DFT results

According to r²SCAN, BiZrS2 (C2/c, monoclinic) has a color coordinate L* of 66, a colour parameter a* of 8, a CIELAB b* of 1 and a CIELAB chroma C* of 8. At the r²SCAN+rVV10 level, C8H24AsInSi2 (P-1, triclinic) shows an average Bader volume per In atom of 21.9 Å³, an average Bader volume per Si atom of 5.8 Å³, an average Bader volume per C atom of 14.3 Å³, an average Bader volume per As atom of 33.5 Å³ and an average Bader volume per H atom of 7.3 Å³. At the r²SCAN level, ordered GaAl2O5 (Pnnm, orthorhombic) shows an effective mass of holes in the a direction of 4.2 mₑ, an effective mass of holes in the b direction of 6.4 mₑ and a c-axis hole mass mh,c of 11 mₑ. According to r²SCAN, ScNi5As (P4/mmm, tetragonal) has an imaginary part of the interband dielectric function at 0.5 eV of 19, an imaginary part of the interband dielectric function at 0.75 eV of 27, an imaginary part of the interband dielectric function at 1 eV of 36, an imaginary part of the interband dielectric function at 1.25 eV of 53, an imaginary part of the interband dielectric function at 1.5 eV of 47 and an imaginary part of the interband dielectric function at 2 eV of 25. According to r²SCAN, CaLaRu6B4 (Pmmm, orthorhombic) has a plasma frequency ωp of 3.82 eV, a root-mean-square Fermi velocity of 3.38 ×10⁵ m/s, a product of electrical resistivity ρ and carrier mean free path λ of 13.1 ×10⁻¹⁶ Ω m², a minimum plasma energy ħω_p of 2.59 eV, a ħω_p (max) of 5.25 eV and a ρλ along the most favorable axis of 7.81 ×10⁻¹⁶ Ω m². At the r²SCAN level, Sc4IrAg3 (P4/mmm, tetragonal) shows an average Bader charge of Sc of 1.57 e, an average Bader charge of Ir of -1.99 e and an average Bader charge of Ag of -1.43 e. At the r²SCAN level, Hf2PdAl (P4/nmm, tetragonal) shows an average Bader volume per Hf atom of 18.3 Å³, an average Bader volume per Pd atom of 21.3 Å³ and an average Bader volume per Al atom of 15.8 Å³. According to r²SCAN, ScHfPTe (R3m, rhombohedral) has a magnitude of CQ(Hf) of 66.9 MHz, a highest pure quadrupole resonance frequency of hafnium of 14.3 MHz, a Vzz(P) of 0.18 ×10²¹ V/m², a η of the EFG at P of 0.00, a Vzz(Te) of 6.85 ×10²¹ V/m² and a η of the EFG at Te of 0.00. According to r²SCAN, Zn3Sb2 (P-421m) has a calculated electronic band gap of 0.00 eV. At the r²SCAN+rVV10 level, Se2O3F2 (P-1, triclinic) shows a cell volume per atom of 14.4 Å^3/atom. According to r²SCAN+rVV10, Tl2CeCl6 (P21/c, monoclinic) has a per-atom electron population of the occupied Tl(6s) states of 2.0, an occupied Tl 6s band centre relative to the VBM of -2.65 eV, a per-atom electron population of the occupied Tl(6p) states of 0.7, a per-atom electron population of the occupied Ce(5d) states of 2.0, a per-atom electron population of the occupied Ce(4f) states of 1.0 and an occupied Ce 4f band centre relative to the VBM of -1.10 eV. At the r²SCAN level, Ba2Au2In (P4/mbm, tetragonal) shows a per-atom electron population of the occupied In(5p) states of 2.6 and an occupied In 5p band center relative to the Fermi level of -1.40 eV. According to r²SCAN, Mg3WPd12 (P4/mmm, tetragonal) has a W 5d partial density of states at the Fermi level per eV per W atom of 0.72 and a Pd 4d partial density of states at the Fermi level per eV per Pd atom of 0.66. At the r²SCAN+rVV10 level, Ag2SbTe2Se (Cmc21, orthorhombic) shows a Vzz(Ag) of 5.38 ×10²¹ V/m², a η of the EFG at Ag of 0.70, a Vzz(Sb) of -15.6 ×10²¹ V/m², a η of the EFG at Sb of 0.06, a magnitude of CQ(Sb) of 205 MHz and a highest pure quadrupole resonance frequency of antimony of 61.4 MHz. At the r²SCAN+U level, CsCe2Br6 (P-31m) shows an average Bader charge of Cs of 0.89 e, an average Bader charge of Ce of 1.82 e and an average Bader charge of Br of -0.75 e. At the r²SCAN+rVV10 level, TlHgAuTe2 (P2/c, monoclinic) shows a color coordinate L* of 70, a colour parameter a* of 1, a CIELAB b* of -2 and a CIELAB chroma C* of 2. According to r²SCAN, Ca5Sn2 (Cccm, orthorhombic) has a color coordinate L* of 77, a colour parameter a* of 0.00, a CIELAB b* of 3 and a CIELAB chroma C* of 3. According to r²SCAN+rVV10, TlIn3Br4 (Cmmm, orthorhombic) has an energy above the ground-state hull of 66 meV/atom, a cohesive energy of 2.76 eV atom⁻¹, a ρ of 5.10 g/cm³ and a ΔHf (incl. SOC) of -0.701 eV atom⁻¹. According to r²SCAN, Y4PdGa (C2/c, monoclinic) has an average Bader volume per Y atom of 22.6 Å³, an average Bader volume per Pd atom of 32.2 Å³ and an average Bader volume per Ga atom of 39.6 Å³. According to r²SCAN, zinc orthostannate (P4122, tetragonal) has an elastic constant C11 of 264 GPa, an elastic constant C12 of 97.2 GPa, an elastic constant C13 of 134 GPa, an elastic constant C33 of 222 GPa, an elastic constant C44 of 83.4 GPa and an elastic constant C66 of 44.0 GPa. According to r²SCAN, Y2Ni4ZnSi3 (P-4m2, tetragonal) has a calculated electronic band gap of 0.00 eV. At the r²SCAN level, SrRh4Ge6 (I-42m, tetragonal) shows a modulus of elasticity in shear of 59.6 GPa, a Young's modulus E of 156 GPa, a ν of 0.31, a ρ of 7.89 g/cm³, a B of 133 GPa and an elastic anisotropy index Aᵁ of 1.9. At the r²SCAN level, FeRh3Ir6 (P21/m, monoclinic) shows a magnetic moment per atom of 0.00 μ_B/atom. According to r²SCAN, TaVGaC (P-6m2, hexagonal) has a cell volume per atom of 13.1 Å^3/atom.